Computed values

ZrAuInTe3, (010)-oriented film, ~8 Å thick, indexed on the ordered crystal's axes, outermost In replaced by Ag by HSE06 hybrid DFT → density of states within about 0.2 eV of the Fermi level 0.111 states/eV per atom
Sn3Ru4Sc (I4/mmm), (100) facet, 9.0-Å-thick slab by r2SCAN meta-GGA (remark: doubtful) → density of states within about 0.2 eV of the Fermi level 0.558 states/eV per atom
Ta3Mo2 (I4/mmm) by r2SCAN+SOC → density of states within about 0.2 eV of the Fermi level 0.851 states/eV per atom
V2Sc (I4/mmm), (100) facet, 7.9-Å-thick slab by MS1 → density of states within about 0.2 eV of the Fermi level 1.194 states/eV per atom
BiIn2Sr (Pmmn), (001) facet, 15.2-Å-thick slab by DFT (PBEsol) → density of states within about 0.2 eV of the Fermi level 0.411 states/eV per atom
V4GeSiN2 (P-6m2), (11-20) facet, 5.9-Å-thick slab by HSE06 hybrid DFT → density of states within about 0.2 eV of the Fermi level 0.528 states/eV per atom
RhCaP (I41md), (110) facet, 10.2-Å-thick slab by r2SCAN meta-GGA → density of states within about 0.2 eV of the Fermi level 0.371 states/eV per atom
CuGaAl (P4/nmm), (101) surface, 9.9 Å film by DFT (PBEsol) → density of states within about 0.2 eV of the Fermi level 0.466 states/eV per atom
Cu3Ni (Pmmn) by r2SCAN+rVV10 → density of states within about 0.2 eV of the Fermi level 0.423 states/eV per atom
TaRuCoGa (F-43m) by HISS → density of states within about 0.2 eV of the Fermi level 0.232 states/eV per atom, spin polarisation near the Fermi level 100 %, largest spin moment on one atom 1.575 μB
Pd2MgAs, (001)-oriented film, approximately 8 Å thick, indexed in the unit cell of the ordered structure by HSE12s → density of states within about 0.2 eV of the Fermi level 0.381 states/eV per atom
Ni4Pt5 (I4/mmm) by DFT (PBEsol) → density of states within about 0.2 eV of the Fermi level 1.606 states/eV per atom, spin polarisation near the Fermi level -47.51 %, shear modulus (Hill average) 91.61 GPa, Young's modulus (Hill average) 245.2 GPa, elastic constant C11 396.3 GPa, elastic constant C12 169.2 GPa
ZnCr4C2P (P-6m2), (11-20) facet, 4.3-Å-thick slab by DFT-LDA → density of states within about 0.2 eV of the Fermi level 0.782 states/eV per atom, spin polarisation near the Fermi level -3.86 %, largest spin moment on one atom 1.151 μB
NbCaO3 (R3c), (11-20) facet, 8.3-Å-thick slab by r2SCAN meta-GGA → density of states within about 0.2 eV of the Fermi level 0.358 states/eV per atom
Mg8La, (110) film, about 14 Å thick ({100} on the underlying cubic axes), with In for the outermost Mg by r2SCAN meta-GGA → density of states within about 0.2 eV of the Fermi level 0.542 states/eV per atom
Hf2Te3 (R-3), (11-20) facet, 10.3-Å-thick slab by MS-PBEl → density of states within about 0.2 eV of the Fermi level 0.437 states/eV per atom
PdCu2Sn2 (P-6m2), (11-20) surface, 6.6 Å film by HSE06 hybrid DFT → density of states within about 0.2 eV of the Fermi level 0.347 states/eV per atom
NiPt4Co3 (I4/mmm), (100) facet, 3.8-Å-thick slab by r2SCAN meta-GGA → density of states within about 0.2 eV of the Fermi level 0.986 states/eV per atom, spin polarisation near the Fermi level -69.59 %, largest spin moment on one atom 2.299 μB
Ta3Zr2Ge4 (P21/c), (010) facet, 3.5-Å-thick slab by r2SCAN meta-GGA → density of states within about 0.2 eV of the Fermi level 0.860 states/eV per atom
Cu4Pt3 (R3m), (11-20) facet, 4.0-Å-thick slab by DFT (PBEsol) → density of states within about 0.2 eV of the Fermi level 1.218 states/eV per atom
Ti4CO5 (C2/m), (100) surface, 6.1 Å film by DFT (PBEsol) (remark: doubtful) → density of states within about 0.2 eV of the Fermi level 0.441 states/eV per atom
B2 AlDy by DFT (PBEsol) → density of states within about 0.2 eV of the Fermi level 4.825 states/eV per atom, mean Fermi velocity 0.633 10⁵ m/s, spin polarisation near the Fermi level -91.05 %, largest spin moment on one atom 4.729 μB
ScPd2In7 (I4/mmm), (100) surface, 9.0 Å film by r2SCAN+SOC (remark: doubtful) → density of states within about 0.2 eV of the Fermi level 0.574 states/eV per atom
BiMoTi4 (C2/m), (010) facet, 6.8-Å-thick slab by DFT (PBEsol) → density of states within about 0.2 eV of the Fermi level 1.268 states/eV per atom